Calculated properties

According to LAK ΔSCF on r²SCAN geometries, a Ga atom (with a share of the trapped electrons; neighbours O at 1.80, 1.88 and 1.90 Å; nearest metal Zn at 2.56 Å; 1.65 Å from the defect) at an O vacancy (charge 0; the missing O was bonded to 1 Ga and 3 Zn; nearest metals Zn at 1.5 Å, Ga at 1.7 Å, Zn at 1.8 Å, Zn at 2.5 Å and Ga at 3.3 Å) in amorphous Ga-Zn oxide (Ga:Zn = 1:1) (remark: not checked against measurements; a learned potential made the glass) has a core-level Ga 2p binding-energy shift (relative to its element's mean in the defect-free film) of -0.56 eV.
According to r²SCAN+rVV10, a single Ru adatom on one layer of pseudomorphic Ag on W(110) (remark: not checked against measurements; the clean slab's structure differs between functionals; the added element's arrangement is assumed) has a hopping diffusion barrier in the easiest direction of 0.279 eV and a barrier for exchange with a surface atom of 0.793 eV.